DFT results

Calculations on monoclinic (P21/c) ZrO2 with Se on 3.12% of the anion sites (fully relaxed Zr32O62Se2 supercell) with DFT (r2SCAN) (remark: not checked against measurements) yield a shortest lattice parameter of the pseudocubic cell of 5.181 angstrom, an intermediate pseudocubic lattice parameter of 5.286 angstrom and a length of the longest pseudocubic cell edge of 5.302 angstrom. Calculations on inward migration of P at the TaSi2(10-12) surface with Si termination (1.0 P atoms/nm², from the lowest-energy site within 2.15 Å below the surface to the lowest-energy site at a depth of 2.15–4.3 Å) with r2SCAN+rVV10 on rescaled rev-vdW-DF2 geometries (remark: not checked against measurements; a host atom moved far off its site; metastable, as a structure with a displaced host atom lies over 1 eV lower; a lower route may have been missed; the saddle leads to a state with a displaced host atom; not the effective barrier, as the route passes a lower minimum that would trap the atom) yield a saddle-point energy relative to the initial site, ZPE not included of 1.33 eV. Calculations on the reaction of Ta(CH3)(OH)2Cl2 with H2O to form Ta(OH)3Cl2 and CH4 in the gas phase with PBE0-D3(BJ)//ωB97X-D3(BJ) (remark: the same calculation in ωB97M-V missed its lab check on transition metals' reaction enthalpies) yield a heat of reaction ΔH at 298 K of -135.2 kJ mol⁻¹. With hybrid DFT (HSE06), we obtain for an O atom (bonded to 1 S at 1.54 Å, 1 Al at 1.87 Å and 1 In at 2.43 Å; bonded to the added S; at the interface) at an O vacancy with added S (charge +6; 0.9 Å into the amorphous InGaZnO4 from the interface) in a stack of non-crystalline Al2O3 layer over a non-crystalline InGaZnO4 underlayer (remark: one small model of the interface; includes a wider rearrangement of the stack; an unsure alignment; atoms move off their sites) a net charge on O from ground-state IAO population analysis of -0.81 e. Calculations on the aqueous conversion of [Ta(C6H4O2)2(OH)2]⁻ (distorted octahedral, singlet, ligand bound by 4 phenolic O) to [Ta(C6H4O2)(C6H5O2)(OH)3]⁻ (octahedral, singlet, ligand bound by 3 phenolic O, protonated at phenolic O) (balanced by liquid water; ligand, in any protonation state: catecholate) with r2SCAN-D4/SMD//B3LYP-D4 with no outer waters (remark: not checked against measurements) yield a standard Gibbs energy difference (products − reactants) at 25 °C of 25.8 kJ mol⁻¹. With ωB97X-D3(BJ), we obtain for the homogeneous gas reaction in which Ru(C6H6) oxidatively adds GeH4 to afford RuH(C6H6)(GeH3) a Hirshfeld charge at the Ru center of the product of 0.26 e. Calculations on a Li-on-Ru substitution in Ru2Al3 (No. 139) with PBEsol on r2SCAN geometries (remark: not checked against measurements) yield a heat of solution of lithium (references: bulk Li and bulk Ru) of 1.38 eV. With r2SCAN+rVV10, we obtain for Sc-substituted polar orthorhombic Hf0.5Zr0.5O2 with Sc on 12.5% of cation sites and 3.12% of the O sites vacant to compensate it (biaxially strained (0%) (111) film, single Hf14Zr14Sc4O62 SQS, coherent polarization reversal by exchange of the polar and nonpolar spacer layers) (remark: not checked against measurements) a polarisation switching barrier of 39.3 meV per formula unit, an end-point energy difference of the switching path (final minus initial) at fixed dopant arrangement of 27.9 meV per formula unit, a spontaneous polarization Ps (half the switched charge along c) of 40.8 μC cm⁻² and a spontaneous polarization along the film normal of 23.7 μC cm⁻².